compound, symmetry, system, method, remark, result
SiO2 on Si(001) (model 2), -, O atom (bonded to 2 Si at 1.64 Å with an angle of 158°; 3.9 Å from the defect's centre; 2.5 Å into the amorphous SiO2 from the interface) at a regular Si-Si bond with added H and OH (charge 0; 0.6 Å into the Si from the interface) in a stack, r2SCAN ΔSCF on HSE06 geometries, atoms' shifts narrowly missed their lab check; one small model of the interface, O 1s core-level shift (CLS) referenced to the same atom in the defect-free cell 0.30 eV
gas-phase reaction AuCl(CNMe) → AuCl + CNMe, -, CNMe: methyl isocyanide, a collision-limit estimate on CCSD(T)//PBE0-D3(BJ), not checked against measurements, log10 of the upper limit to the high-pressure-limit rate constant (s⁻¹) at 200 °C -10.9; log10 of the upper limit to the high-pressure-limit rate constant (s⁻¹) at 300 °C -5.9; log10 of the upper limit to the high-pressure-limit rate constant (s⁻¹) at 400 °C -2.3
amorphous In-Zn oxide (In:Zn = 1:1), -, "O atom (bonded to 2 In and 2 Zn at 1.87 to 2.18 Å), defect-free, quenched sample 3", LAK on r2SCAN geometries, such values missed their lab check; a learned potential made the glass, ¹⁷O quadrupolar coupling constant C_Q 1.75 MHz
MgO (magnesia), -, "magnesium divacancy, charge -2, spin 1, about D2h symmetry, nucleus: O with 4 Mg at 2.04 to 2.11 Å, with the most spin, mean of 2 alike", HSE06, -, smallest-magnitude principal value of the ¹⁷O hyperfine tensor 40.0 MHz; intermediate-magnitude principal value of the ¹⁷O hyperfine tensor 40.1 MHz; oxygen-17 hyperfine interaction tensor eigenvalue farthest from zero -144 MHz; core contribution to the ¹⁷O Fermi contact term 51.2 MHz
amorphous SiO2 surface at a coverage of 4.1 F atoms per nm², -, "B atom (in BCl2; bonded to 2 Cl, and to O of the surface) of reacted BCl3 (split into BCl2 (on O) and Cl (on Si)), at a coverage of 0.69/nm²", PBEsol ΔSCF on r2SCAN+rVV10 geometries, "its lab check passed, but had no case like this; one small patch, and a learned potential made the glass; the surface is metastable, as it has a lower form; other products may be lower", "EB(B 1s) (adsorbate-free surface E_vac = 0, calibrated to one experimental line) 199.56 eV"
clean (0001) facet of Ru, -, "tricarbonyl(1,3-cyclohexadiene)ruthenium adsorbed on a full inhibitor layer of butanal (bound by butanal → C4H7O* + ½ H2; 3.8 per nm²), less one molecule per cell,, simulation cell cross-section 1.57 nm²", transition-state theory on optB88-vdW//r2SCAN+rVV10, "not checked against measurements; it binds more strongly between the inhibitors; the inhibitors move aside, over an unknown barrier; with estimated vibrations", base-10 logarithm of the rate constant for desorption of the intact molecule in s⁻¹ at 150 °C 10.1; base-10 logarithm of the rate constant for desorption of the intact molecule in s⁻¹ at 250 °C 12.2
Al6 cluster adsorbed on clean alpha-Al2O3(0001), -, unreacted on the surface, r2SCAN+rVV10, this method missed its lab check; the flat form isn't level, energy of the heaped or upright form less the flat-lying form -0.33 eV
Ge (germanium), -, "C in an interstitial position, at the measured lattice, charge 0, atom: Ge with 4 Ge at 2.47 to 2.56 Å, 3.9 Å from the defect", r2SCAN ΔSCF, such values missed their lab check; the ground state's spin is unsure; one k-point can split like atoms by about 0.3 eV, Ge 2p BE shift vs. pristine crystal 0.02 eV; initial-state term of ΔEB(Ge 2p) (defective minus perfect crystal) 0.06 eV; screening contribution to the Ge 2p binding-energy shift with respect to the pristine crystal -0.04 eV
RhCl(PF3)2 + N2H4 → Rh(NH2NH)(PF3)2 + HCl (gas-phase protonolysis), -, -, ωB97X-D3(BJ), -, reaction entropy change ΔS at 298 K and a pressure of 1 bar -24.5 J/(mol K); zero-point energy correction to the reaction enthalpy -10.3 kJ mol⁻¹
gas-phase dissociation Ta(NtBu)Cl → Ta(NtBu) + Cl, -, -, ωB97M-V//ωB97X-D3(BJ), not checked against measurements; spin-contaminated, energy required to break the bond at T = 0 K 4.53 eV
Mn adatom on Cu(100), -, -, r2SCAN+rVV10, this method missed its lab check on barriers, hopping barrier along the easiest diffusion direction 0.414 eV; energy barrier for the exchange mechanism with a surface atom 1.008 eV
CF3COOH adsorption on Si(100)-2×1 with a single Cl on each atom of every dimer, -, "molecular adsorbate, areal density 0.85 nm⁻²", rev-vdW-DF2//r2SCAN+rVV10, "not checked against measurements; at best metastable, as a reacted form is lower in r2SCAN+rVV10", adsorption energy E_ads (negative = exothermic) -0.24 eV
amorphous In-Ga-Zn-O (In:Ga:Zn = 2:1:2), -, "O atom (bonded to 3 In at 2.03 to 2.36 Å), pristine, quenched model 4", LAK on r2SCAN geometries, such values missed their lab check; a learned potential made the glass, ¹⁷O quadrupolar coupling constant C_Q 4.54 MHz
CH2CCH adsorbed at the (011) face of IrSi with Si termination (axis convention b < a < c), -, -, r2SCAN+rVV10//rev-vdW-DF2, the same calculation in rev-vdW-DF2 missed its lab check, "E_f (vs. CH4(g), H2(g)) 3.52 eV"
H-decorated O vacancy near the interface of amorphous Al2O3 on amorphous InGaZn4O7, -, "a-InGaZn4O7 side of interface 1, d = 1.0 Å", r2SCAN, one site in one model; a lower structure may be missing; the passivant doesn't stay bonded at the defect; includes a wider rearrangement of the stack; its depth differs with its charge; not checked against measurements, "hydrogen binding energy (positive when bound, relative to the free atom) for EF at the top of the valence band of amorphous InGaZn4O7 3.82 eV; H binding energy with EF at midgap of a-InGaZn4O7 (free-atom reference, positive = bound) 3.16 eV; H binding energy with EF at the conduction band edge of a-InGaZn4O7 (free-atom reference, positive = bound) 2.50 eV"
an isolated pair of neutral Cr and Fe atoms, -, "lowest electronic state found, the interaction energy over the bare nuclei's repulsion", scalar-relativistic r2SCAN, not checked against measurements, screening function of the repulsive pair potential at 0.5 Å 0.0598; screening function of the repulsive pair potential at 0.6 Å 0.0358; screening function of the repulsive pair potential at 0.7 Å 0.0222; screening function of the repulsive pair potential at 0.8 Å 0.0143; screening function of the repulsive pair potential at 0.9 Å 0.00921; screening function of the repulsive pair potential at 1 Å 0.00582
"fluorinated monoclinic ZrO2(-111), with 18.0 F per nm²", -, "etch step *ZrF5 + *O + HF(g) + H2O(g) → *ZrF5-F + *O-H + H2O(g) (HF splitting its H-F bond over ZrF5 and O, with H2O as the proton's relay), 1.33 nm² cell", HSE06-D3(BJ)//r2SCAN+rVV10, "not checked against measurements; other bonds change too; the product is barely a minimum; the product isn't quite the equation's; the surface is metastable, as it has a lower form", "reaction energy with products still adsorbed, relative to the separated reactants -0.51 eV; desorption energy of the gaseous reaction product 0.73 eV"
cyclopentadienyl (Cp) adlayer on Co/Si-terminated CoSi(100), -, cell cross-section 1.56 nm^2, optB88-vdW//rev-vdW-DF2, not checked against measurements; lies above a mixture of thinner and denser layers in rev-vdW-DF2, "E_f per adsorbate at 3.2 nm⁻² (average, referenced to CH4(g) and H2(g)) 5.14 eV"
gas-phase dissociative electron attachment e⁻ + InMe(OiPr) → In(OiPr) + CH3⁻, -, -, B2GP-PLYP-D3(BJ)//ωB97X-D3(BJ), not checked against measurements, thermodynamic threshold energy at 0 K 0.59 eV
H-covered InP(001)-2×2, -, "reaction H(g) + H* → H2(g) (abstraction by a radical) at a surface P atom, one H atom per surface dimer, 1.39 nm² supercell", r2SCAN+rVV10, this method missed its lab check on barriers; no saddle was found, "energy barrier measured from the start of the path 0.00 eV; maximum uphill energy along the full pathway through desorption, from any state to any later one 0.08 eV"
low-density a-InGaZnO4 model with ρ = 5.53 g·cm⁻³, -, "O atom (bonded to 2 In and 2 Zn at 1.93 to 2.43 Å), pristine, quenched model 1", LAK on r2SCAN geometries, such values missed their lab check; a learned potential made the glass, ¹⁷O quadrupolar coupling constant C_Q 1.64 MHz
a-InZnO (In:Zn = 1:2), -, hydroxyl's H at interstitial H (charge -1; with two electrons trapped on metals), r2SCAN, "such values missed their lab check, which had only other elements; a learned potential made the glass; most sites may ionize in a larger cell; some sites include a lasting rearrangement of the glass; most sites are probably less stable than at charge +1", "²H C_Q magnitude (mean of 8 sites) 0.241 MHz; min abs(C_Q) for ²H over 8 sites 0.174 MHz; unsigned quadrupolar coupling C_Q of the ²H nucleus, greatest value among 8 sites 0.292 MHz; standard deviation (1σ) of the magnitude of the ²H quadrupolar coupling constant C_Q over 8 sites 0.045 MHz"
orthorhombic Hf0.5Zr0.5O2(100)/amorphous SiO2 stack, -, Hf atom (bonded to 7 O at 1.91 to 2.48 Å; 2.2 Å from the defect's centre; 1.1 Å into the orthorhombic Hf0.5Zr0.5O2 from the interface) at an O vacancy (charge +2; 1.8 Å into the orthorhombic Hf0.5Zr0.5O2 from the interface) in a stack, HSE06 ΔSCF, atoms' shifts narrowly missed their lab check; one small model of the interface; the alloy is an ordered stand-in; the frozen core made Hf's shifts 21% too large in test molecules, Hf 4f core-level shift (CLS) referenced to the same atom in the defect-free cell 0.76 eV
"strained Si0.75Ge0.25(001)-(2×1):H, lattice-matched in plane to Si (−1.0%), with the reaction site excluded from the H coverage", -, "reaction Cl* + H* → HCl(g) (recombinative desorption) at the two atoms of one dimer (Si-Cl and Si-H), periodic surface cell, 2.36 nm²", RPBE//r2SCAN+rVV10, r2SCAN+rVV10 missed its lab check on barriers; one random arrangement of the alloy; the saddle may be that of another motion, "activation energy Ea 2.49 eV; ΔE‡_rev (adsorbed products) -0.01 eV; maximum uphill energy along the full pathway through desorption, from any state to any later one 2.50 eV"
polar Pca2₁ Hf0.5Zr0.5O2 containing Y on 18.8% of cation sites together with compensating O-site vacancies on 4.69% of O sites, -, "cell and ions relaxed to zero stress, single Hf13Zr13Y6O61 SQS cell", HSE06, not checked against measurements; the polar phase is strongly distorted; a more distorted form of the stress-free polar phase is lower, unit-cell parameter a 5.247 Å; b 5.126 Å; c-axis lattice parameter 5.134 Å
amorphous In-Ga-Zn-O (In:Ga:Zn = 3:1:1), -, "In atom (neighbours O at 2.02, 2.03, 2.09 and 2.16 Å; nearest metal In at 3.23 Å; 2.1 Å from the defect) at an O vacancy (charge +2; the missing O was bonded to 3 In; nearest metals In at 2.1 Å, In at 2.2 Å, In at 2.3 Å, In at 3.2 Å and In at 3.3 Å)", LAK ΔSCF on r2SCAN geometries, "not checked against measurements; a learned potential made the glass; without the cell's charged background, about 0.2 eV higher per unit of positive charge", ΔEB(In 3d) with respect to the pristine-film In average 0.37 eV
subsurface interstitial H under the Rh(110) surface, -, "1.6 H atoms/nm², most stable site up to 2.15 Å deep", rev-vdW-DF2, -, height of the hydrogen atom over the uppermost atoms of the pristine surface -0.98 Å; distance from the hydrogen atom to its nearest rhodium neighbor 1.78 Å; QTAIM charge of H -0.06 e
single Fe atom adsorbed on a suspended 2H-MoS2 monolayer, -, -, HSE06, "may be a broken-symmetry spin state; such sites, shapes and spins missed their lab check", net magnetic moment from spin at q = -1 1 Bohr magnetons
TiN(100) (clean surface), -, "MoOF4 adsorbed on a full inhibitor layer of aniline (bound by aniline → C6H6N* + ½ H2; 4.5 per nm²), supercell area 1.78 nm², p_gas = 10 Pa", transition-state theory on r2SCAN+rVV10, "not checked against measurements; the adsorbed precursor is ionized, so this holds only at about one per cell; with estimated vibrations", "log10(θ) at adsorption-desorption equilibrium for the intact molecule, 400 °C, reactions ignored -6.2"
"polar orthorhombic (Pca2_1) ZrO2, Nb on 12.5% of cation sites, compensating cation vacancies on 3.12% of cation sites", -, "cell and ions relaxed to zero stress, single Zr27Nb4O64 SQS cell", HSE06, not checked against measurements, unit-cell parameter a 5.275 Å; b 5.033 Å; c-axis lattice parameter 5.075 Å
GaP (gallium(III) phosphide), "F-43m, No. 216", "Ge substituting for P at the (111) coherent twin boundary, twinned by rotation, not reflection, net charge -1", PBEsol on rescaled r2SCAN geometries (VASP), not checked against measurements; uncertain by about 0.005 eV from the potential step across the fault, "dopant segregation energy at the site closest to the fault plane, taken from the side of the polar fault with the lower dopant energy, negative values meaning segregation is favored 0.003 eV; dopant segregation energy at the most favorable site near the fault, taken from the side of the polar fault with the lower dopant energy, negative values meaning segregation is favored -0.001 eV"
aluminum-doped tetragonal ZrO2 (space group P42/nmc) with Al on 6.25% of its cation sites and compensating vacancies on 1.56% of its O sites, -, "+1% biaxial strain relative to the polar phase's (111) plane, lowest-energy orientation for this phase, one Zr30Al2O63 SQS cell", HSE06 on r2SCAN+rVV10 geometries, not checked against measurements, calculated band gap (counting any defect levels) 5.48 eV